Computed values

r²SCAN+rVV10 gives RbFeS2 (space group C2/c, No. 15) (at 300 kelvin) a cubic forces at classical thermal displacements percent of harmonic of 21, a four phonon percent of heat carrying phonons scattering of 12 and a tunnelling percent of conductivity of 5.
r²SCAN+SOC predicts that hole carriers in La2Ti2O5Se2 (space group C2/m, No. 12) (remark: The undoped crystal's own electrons and holes change the coefficient by 10 μV/K or more up to 10¹⁸ per cm³ at 900 K, and the second set's often at heavier doping and lower temperature too. Those values hang on the gap, and on giving electrons and holes the same relaxation time. r2SCAN usually makes a gap too narrow. HSE06 gives these bands a gap of 1.50 eV) has a Seebeck coefficient at 300 K (doping 1e+18 per cm³) of 480 μV/K, a Seebeck coefficient at 300 K (doping 1e+19 per cm³) of 282 μV/K, a Seebeck coefficient at 300 K (doping 1e+20 per cm³) of 93 μV/K and a Seebeck coefficient at 300 K (doping 1e+21 per cm³) of 32 μV/K.